Computed values

Formula	Space group	Functional	Remark	Magnetic moment [Bohr magnetons per atom]
hexagonal HfPt2Si	P63/mmc	DFT (r2SCAN)	-	0.0
LiSc2MoC2	P-6m2	DFT (r2SCAN)	-	0.0
CeCoC2	Cc	DFT (r2SCAN)	the magnetic order is undecided	0.0
tetragonal FeUAs2	P4/nmm	DFT (r2SCAN)	-	0.0
cubic IrCs2Br6	Fm-3m	r2SCAN+rVV10	-	0.1
tetragonal UHTe	P4/nmm	DFT (PBE)	-	1.0
orthorhombic FeCuCs2Cl6	Imm2	DFT (r2SCAN)	-	0.0
monoclinic CuI2O6	P21	r2SCAN+rVV10	-	0.0
orthorhombic Co2O5P	Imma	r2SCAN+U	-	0.1
VO	C2/m	r2SCAN+U	-	0.0
tetragonal GaPt2I7	I41	r2SCAN+D4	-	0.0
CeCuSi2	Cmcm	DFT (r2SCAN)	-	0.0
tetragonal CuNi2Ti	P4/mmm	DFT (r2SCAN)	-	0.2
rhombohedral Ga2MgAs2	R-3m	r2SCAN+rVV10	-	0.0
rhombohedral AgY2F7	R-3m	DFT (r2SCAN)	-	0.0
trigonal CrSeCl	P3m1	r2SCAN+rVV10	-	1.0
monoclinic Pb3P2O8	C2	r2SCAN+rVV10	-	0.0
monoclinic NbI3	C2/m	r2SCAN+D4	the magnetic order is undecided	0.2
triclinic SbIF8	P-1	r2SCAN+rVV10	-	0.0
triclinic Mn6Ge11O28	P-1	r2SCAN+U+rVV10	the magnetic order is undecided	0.0
monoclinic Li2CuO4	P2/m	DFT (PBE)	-	0.0
monoclinic Ti2Cu2O5	C2/m	hybrid DFT (HSE06)	-	0.0
scheelite-type VLuO4	I41/a	r2SCAN+U	-	0.0
hexagonal Pt2Co3Y	P6/mmm	DFT (r2SCAN)	-	0.9
delafossite AgLuO2	R-3m	DFT (r2SCAN)	-	0.0
tetragonal Cs2HBr	P4/mmm	r2SCAN+rVV10	-	0.0
trigonal Mn2TeO6	P-31m	r2SCAN+U	-	0.9
rhombohedral CrTiB2O6	R-3	r2SCAN+U	-	0.0
tetragonal CuBa2O2Cl2	I4/mmm	DFT (r2SCAN)	-	0.0
monoclinic InScRbSe3	C2/m	hybrid DFT (HSE06)	-	0.0
monoclinic Ta9InO24	C2/c	DFT (r2SCAN)	-	0.0
β-pyrochlore Os2KO6	-	DFT (r2SCAN)	-	0.0